SrPt2InSb in P21/m by DFT (PBEsol) (remark: without LO-TO splitting) => top optical phonon 189 cm-1
S2Se2VW in P1, triclinic, neutral selenium-site vacancy (v_Se) (site 2 of 4), 24-atom cell by r2SCAN+SOC => density of states within about 0.4 eV of the Fermi level 0.427 states/eV per atom
TiNi3Si8 in R-3m by HSE06 hybrid DFT => energy of formation -0.33 eV/atom
AlLa2Pd3Si4 in P-4m2, tetragonal, neutral silicon-site vacancy (VSi) (site 1 of 3), 40-atom cell by HSE06 hybrid DFT => density of states within about 0.4 eV of the Fermi level 0.302 states/eV per atom
SnZnCrSe4 in Imma, Au substituting for Sn, 1 in 4 by r2SCAN meta-GGA => lattice constant a 7.599 Å, lattice constant b 7.612 Å, lattice constant c 11.10 Å, mean distance from the doped site to its 6 nearest neighbours 2.703 Å, change in volume per atom -1.635 %
CsGaBr4 in Pnma, (100) surface, 12.2 Å film by r2SCAN+D4 (remark: doubtful: it includes the strain energy of another functional's geometry) => surface energy 0.13 J/m2
CoCu2 in P2/m, monoclinic, (001)-oriented surface, 6.2 Å film by MEAM (force field) => surface energy 1.41 J/m2
AgAu3In5 in I-4m2, tetragonal, (100)-oriented surface, 4.6 Å film by HSE06 hybrid DFT (remark: doubtful: it includes the strain energy of another functional's geometry) => surface energy 0.58 J/m2
F6Na2Ru in P-31m, trigonal, cadmium at the sodium position (CdNa), 1 in 6 by AM05 (remark: doubtful: it includes the strain energy of another functional's geometry) => substitution energy 2.20 eV
Cu2ZnSnS4 in I-4, Bi substituting for S, 1 in 16 by r2SCAN meta-GGA => lattice constant a 5.445 Å, lattice constant c 11.00 Å, mean distance from the doped site to its 4 nearest neighbours 2.658 Å, change in volume per atom 2.831 %
CdPbSe2 in P63mc, hexagonal by PET-OMat-S (machine-learned potential) => volume 31.6 Å³/atom
MgSO4 (magnesium sulphate) in I-4, tetragonal, (100)-oriented surface, 13.1 Å film by HSE06 hybrid DFT => ionization energy 9.46 eV
Co2MoRu7 in Cm, monoclinic, neutral ruthenium-site vacancy (VRu) (site 7 of 7), 30-atom cell by HSE06 hybrid DFT => density of states within about 0.4 eV of the Fermi level 0.761 states/eV per atom
In4Mg4Sn in I4/mmm, tetragonal, neutral magnesium self-interstitial (Mg_i), 27-atom cell by HSE06 hybrid DFT => density of states within about 0.4 eV of the Fermi level 0.332 states/eV per atom
ordered Sn0.5Ge0.5HfBr6 in C2/m, monoclinic by DFT (PBEsol) (remark: doubtful) => hole mass (harmonic mean over directions) 0.460 m_e
BRu3 in Cmcm, orthorhombic by r2SCAN meta-GGA => volume 11.6 Å³/atom